First-principles data

PBEsol on HSE06 geometries predicts that a calcium–lithium defect pair (Ca_{Hf}–Li_{i}) in monoclinic HfO2 (space group P2_1/c) (charge 0, spin 1/2, about C1 symmetry, nucleus: Hf with 7 O at 2.07 to 2.17 Å, 2.07 Å from the atom with the most spin) (remark: this charge is never the stable one; the isotropic part lacks core polarization) has an isotropic ¹⁷⁷Hf hyperfine coupling a of -16.6 MHz and an axial ¹⁷⁷Hf hyperfine coupling b (A∥ = a + 2b) of 0.58 MHz.